Computed values

Q: What does ωB97M-V/SMD//B3LYP-D4 give for the wet chemical oxidation of the Si-Si bond of Si(SiH3)(OH)2-SiH3 (Si cluster model) with aqueous H2O2 (3 further explicit waters, etchant at 1 mol/L, multistep oxidation) (remark: this method missed its lab check)?
A: The electronic energy of the product complex relative to the separated reactants is -594.2 kJ/mol.

Task: estimate the ωB97M-V/SMD//B3LYP-D4 result for Si–Ge bond cleavage in Si(GeH3)(OH)2-GeH3 (a cluster model of SiGe) by NH2O⁻ in aqueous solution (3 further explicit waters, etchant at 1 mol/L, associative path) (remark: this method missed its lab check).
Answer: electronic energy of the product complex relative to the separated reactants -162.9 kJ/mol

Task: estimate the ωB97M-V/SMD//B3LYP-D4 result for the aqueous cleavage of the Si-O bond of Si(CH2SiH3)(OH)2-OSiH3 (a cluster model of a low-k film or a silane's monolayer) by H3PO4 (3 further explicit waters, etchant at 1 mol/L, associative path) (remark: this method missed its lab check).
Answer: electronic energy of the product complex relative to the separated reactants -46.2 kJ/mol

Q: What does ωB97M-V/SMD//B3LYP-D4 give for aqueous Si-N scission with F⁻ as the etching species (Si(NH2)3-NHCH3 cluster for SiCN) (3 further explicit waters, etchant at 1 mol/L, associative path) (remark: this method missed its lab check)?
A: The electronic energy of the product complex relative to the separated reactants is -76.0 kJ/mol.

Q: What does ωB97M-V/SMD//B3LYP-D4 give for the aqueous cleavage of the B-N bond of B(OH)2-NHBH2 (a cluster model of boron nitride) by HF (3 further explicit waters, etchant at 1 mol/L, associative path) (remark: this method missed its lab check)?
A: The electronic energy of the product complex relative to the separated reactants is -60.5 kJ/mol.

Task: estimate the ωB97M-V/SMD//B3LYP-D4 result for H3PO4 attack on a Ga(OH)2(H2O)-AsH2 cluster representing GaAs with Ga–As bond rupture in aqueous medium (2 further explicit waters, etchant at 1 mol/L, a path on which the metal first binds the new group) (remark: this method missed its lab check; includes the metal's uptake of water; the metal may hold too few waters).
Answer: electronic energy of the product complex relative to the separated reactants -75.6 kJ/mol

Q: What does ωB97M-V/SMD//B3LYP-D4 give for Si–O bond scission by H3PO4(aq) at Si(OH)2-O in the Si(OH)2O(SiH2O)2 ring model of strained SiO2 (3 further explicit waters, etchant at 1 mol/L, associative path) (remark: this method missed its lab check)?
A: The electronic energy of the product complex relative to the separated reactants is -57.6 kJ/mol.

Q: What does ωB97M-V/SMD//B3LYP-D4 give for the aqueous cleavage of the Si-O bond of SiF2-O in the ring SiF2O(SiH2O)3 (a cluster model of SiO2) by water (helped by H3PO4) (3 further explicit waters, etchant at 1 mol/L, associative path) (remark: this method missed its lab check)?
A: The electronic energy of the product complex relative to the separated reactants is -32.3 kJ/mol.